Compound, Symmetry, Method, ΔE_f [eV/atom]
ScMo2Al4, I4/mmm, LDA, -0.41